Simulation summary

Calculations on aqueous Si(OH)-O at a bridgehead of the cage Si(OSiH2O)3SiH (before any attack on the bond shown by the dash) with ωB97M-V/SMD//B3LYP-D4 yield a bond order (Wiberg) of the Si–O linkage to the departing fragment of 0.71, a charge of the central Si in Knizia's intrinsic atomic orbital scheme of 1.95 e, an IAO atomic charge on the departing O atom of -1.02 e, a highest occupied orbital eigenvalue ε$_{H}$ of -10.723 eV and an E(LUMO) (may correspond to a diffuse state) of 0.723 eV.

Calculations on the aqueous-phase conversion of [Hf(HO$_{2}$)(O$_{2}$)(OH)$_{3}$(H$_{2}$O)]²⁻ to [Hf(HO$_{2}$)$_{2}$(O$_{2}$)(OH)$_{2}$]²⁻ with uptake of one H$_{2}$O$_{2}$ and release of 2 H$_{2}$O (ligand, in any protonation state: peroxide) with DLPNO-CCSD(T)/CBS//B3LYP-D4 plus ωB97M-V/SMD solvation with no outer waters (remark: not checked against measurements, and ωB97M-V/SMD's mean absolute error on binding constants is 8.1 log units) yield a log10 equilibrium constant (25 °C) of 4.6.

Calculations on the gas-phase reaction Cu(thd)2 + H2O → Cu(OH)(thd) + Hthd (thd: 2,2,6,6-tetramethyl-3,5-heptanedionato) with PBE0-D3(BJ) (remark: not checked against measurements) yield a molar enthalpy of reaction, Δ_rH_m, at 298 K of 101.4 kJ mol⁻¹ and a ΔS of reaction at T = 298 K and p = 1 bar of 65 J/(mol K).

Calculations on the $\mathrm{La_{Si}}$ defect in orthorhombic disilicon dinitride oxide [Cmc2$_{1}$] (optimal growth conditions for doping, La at -4.06 eV and Si at -1.6 eV on a chemical-potential scale where the pure elements are 0) with r²SCAN with HSE06 band edges (remark: not converged with the cell's size; an unsure finite-size correction; not checked against measurements) yield a formation energy (charge -3, Fermi level at VBM) of 20.81 eV.

With HSE06 on r²SCAN geometries, we obtain for an H on metal at an O vacancy holding one H (charge +1) in amorphous 1:3:6 indium-gallium-zinc oxide (remark: such values missed their lab check, which had only other elements; a learned potential made the glass; some sites include a lasting rearrangement of the glass) an absolute ²H quadrupole coupling constant C_Q, averaged over 12 sites of 0.058 MHz, a smallest ²H NMR quadrupolar coupling magnitude C_Q in a set of 12 sites of 0.027 MHz, a ²H C_Q magnitude (max. of 12 sites) of 0.089 MHz and a site-to-site variation in the absolute ²H quadrupole coupling constant C_Q (1σ, 12 sites) of 0.019 MHz.

With DD-r²SCAN, we obtain for the $\mathrm{Li_{i}}$–$\mathrm{V_{Si}}$ complex in silicon-I (overall spin moment 2 μB when the defect charge is -1, 1 μB when it is -2) (remark: the spin is unsure) a transition level ε(-/2-) measured from the VBM of 1.00 eV and a transition level ε(-/2-) measured down from the CBM of 0.15 eV.

With r²SCAN+rVV10, we obtain for a surface Ni atom (bonded to 4 Si, and to N of the adsorbate; level with the adsorbate-free surface's top heavy atom) beside reacted NF3 (split into N (on Ni and Si) and 3 × F (on Si)) on bare NiSi(010), in the setting Pnma, whose b is the shortest axis (coverage 0.89 per nm²) (remark: the thin slab distorts; the surface is metastable, as it has a lower form; other products may be lower) a smallest bond length d(Ni–Si) of 2.25 Å, a maximum Ni–Si bond length of 2.45 Å and a distance from surface Ni to the bonded N atom of the adsorbate of 1.95 Å.

Calculations on the reaction Hf(NMe2)4 → C8H23HfN4* + H* (by C-H scission; Hf(NMe2)4 = tetrakis(dimethylamido)hafnium) at a full inhibitor layer of diethyl sulfide (bound by Et2S → C2H5S* + C2H5*; 2.5 per nm²), less one molecule per cell, on bare Ru(0001) (1.57 nm² cell, gas at 10 Pa) with transition-state theory on rev-vdW-DF2//r²SCAN+rVV10 (remark: not checked against measurements; no path to this product was searched; the inhibitors move aside, over an unknown barrier; with estimated vibrations) yield a log10 of the rate constant of the reverse reaction in s⁻¹ at 250 °C of 1.8.